First-principles data

crystal	space group	case	theory	remark	result
aluminium selenide	No. 146	$\mathrm{As_{Se}}$ center (site 2 of 4), sublattice concentration 1/24	PBEsol	doubtful: the moment doesn't fit the electron count, so bands are partly filled on this k-mesh	net spin moment of the cell 0.860 μB; largest spin moment on one atom 0.061 μB
rock-salt lead(II) selenide	No. 225	$\mathrm{Se_{Pb}}^{0}$ center, 32-atom supercell	TPSS	doubtful	net spin moment of the cell 0.235 μB; largest spin moment on one atom 0.085 μB
ordered Ba$_{0.5}$Sr$_{0.5}$O	No. 123	$\mathrm{Cs_{Ba}}$ center, sublattice concentration 1/8	vdW-DF-cx	doubtful	net spin moment of the cell 1 μB
MoSTe	P-3m1	neutral Te vacancy, under -0.8% of biaxial strain in the (0001) plane (on the ordered crystal's own axes), 24-atom cell	PBE+D3(BJ)	doubtful	net spin moment of the cell 0.124 μB; largest spin moment on one atom 0.039 μB